{"compound": "CdGeO2", "space_group": "P4/nmm", "system": "using the CdSnO2 cell parameters", "method": "rev-vdW-DF2", "effective mass of electrons [m_0]": 0.62}
{"compound": "Al3YLa2O9", "space_group": "Cmmm", "method": "PBEsol", "a-axis length [Å]": 5.293, "cell parameter along the b axis [Å]": 15.86, "lattice parameter c [Å]": 3.739, "mass density [g/cc]": 6.259, "average nearest-neighbour interatomic distance [Å]": 2.016, "shortest bond length from Al to its first coordination sphere [Å]": 1.863}